A C_O-N_O pair in monoclinic zirconium oxide [P21/c, No. 14] (charge +2, spin 1/2, on the O site with 3 Zr at a mean 2.09 Å and the O site with 3 Zr at a mean 2.09 Å, about C1 symmetry, nucleus: O with 4 Zr at 2.13 to 2.29 Å, 2.61 Å from the atom with the most spin) was studied in DFT-HSE06, where its principal component of A(¹⁷O) with the smallest absolute value equals -8.98 MHz, its ¹⁷O A-tensor eigenvalue of intermediate magnitude equals -9.05 MHz, its principal component of A(¹⁷O) with the largest absolute value equals -16.4 MHz and its core contribution to the ¹⁷O Fermi contact term equals 1.58 MHz. Within DFT-HSE06, a Lu_Hf-W_Hf pair in m-hafnium dioxide (charge 0, spin 1/2, about C1 symmetry, nucleus: O with 1 W at 1.92 Å, 1 Hf at 2.10 Å and 1 Lu at 2.32 Å, 1.92 Å from the atom with the most spin) is found to have a principal component of A(¹⁷O) with the smallest absolute value of 6.42 MHz, a ¹⁷O A-tensor eigenvalue of intermediate magnitude of 8.85 MHz, a principal component of A(¹⁷O) with the largest absolute value of -13.8 MHz and a core contribution to the ¹⁷O Fermi contact term of 3.26 MHz. F on O's site next to Ge on Al's site in α-Al2O3 [R-3c] (charge +1, spin 1/2, about C1 symmetry, nucleus: O with 3 Al at 1.86 to 1.98 Å and 1 Ge at 2.09 Å, 2.09 Å from the atom with the most spin) was studied in DFT-HSE06 (remark: this charge is never the stable one), where its principal component of A(¹⁷O) with the smallest absolute value equals -42.9 MHz, its ¹⁷O A-tensor eigenvalue of intermediate magnitude equals -43.1 MHz, its principal component of A(¹⁷O) with the largest absolute value equals -83.5 MHz and its core contribution to the ¹⁷O Fermi contact term equals 10.3 MHz. Mo_Ga in beta-gallia [C2/m, No. 12] (charge +2, spin 1/2, on the Ga site with 6 O at a mean 2.00 Å, about Cs symmetry, nucleus: O with 1 Mo at 1.91 Å and 2 Ga at 1.93 Å, 1.91 Å from the atom with the most spin) was studied in DFT-HSE06, where its principal component of A(¹⁷O) with the smallest absolute value equals 0.47 MHz, its ¹⁷O A-tensor eigenvalue of intermediate magnitude equals 2.33 MHz, its principal component of A(¹⁷O) with the largest absolute value equals 7.35 MHz and its core contribution to the ¹⁷O Fermi contact term equals -3.03 MHz. N on O's site next to a vacancy of O in cubic Y2O3 [Ia-3] (charge +2, spin 1/2, about C1 symmetry, nucleus: O with 4 Y at 2.21 to 2.34 Å, 3.28 Å from the atom with the most spin) was studied in DFT-HSE06, where its principal component of A(¹⁷O) with the smallest absolute value equals -0.15 MHz, its ¹⁷O A-tensor eigenvalue of intermediate magnitude equals -0.25 MHz, its principal component of A(¹⁷O) with the largest absolute value equals -6.25 MHz and its core contribution to the ¹⁷O Fermi contact term equals 1.56 MHz. Hf on Ge's site in alpha-quartz GeO2 [P3121] (charge +1, spin 1/2, about C1 symmetry, nucleus: O with 1 Ge at 1.85 Å and 1 Hf at 2.11 Å, with the most spin) was studied in DFT-HSE06, where its principal component of A(¹⁷O) with the smallest absolute value equals 79.1 MHz, its ¹⁷O A-tensor eigenvalue of intermediate magnitude equals 80.6 MHz, its principal component of A(¹⁷O) with the largest absolute value equals -303 MHz and its core contribution to the ¹⁷O Fermi contact term equals 108 MHz. Within DFT-HSE06, Al on Ti's site next to Mg on Ti's site in rutile TiO2 [P42/mnm] (charge 0, spin 1/2, about C1 symmetry, nucleus: O with 3 Ti at 1.92 to 2.03 Å, 2.98 Å from the atom with the most spin) (remark: a lower, rearranged state exists) is found to have a principal component of A(¹⁷O) with the smallest absolute value of 0.92 MHz, a ¹⁷O A-tensor eigenvalue of intermediate magnitude of 1.05 MHz, a principal component of A(¹⁷O) with the largest absolute value of -14.0 MHz and a core contribution to the ¹⁷O Fermi contact term of 4.06 MHz. Within DFT-HSE06, a F_O-V_Mg pair in rock-salt magnesium monoxide (charge 0, spin 1/2, about C4v symmetry, nucleus: O with 5 Mg at 2.01 to 2.06 Å, 3.06 Å from the atom with the most spin, mean of 4 alike) (remark: HSE06, which gave the structure, may spread the hole too far) is found to have a principal component of A(¹⁷O) with the smallest absolute value of 1.96 MHz, a ¹⁷O A-tensor eigenvalue of intermediate magnitude of 1.96 MHz, a principal component of A(¹⁷O) with the largest absolute value of -11.9 MHz and a core contribution to the ¹⁷O Fermi contact term of 3.69 MHz.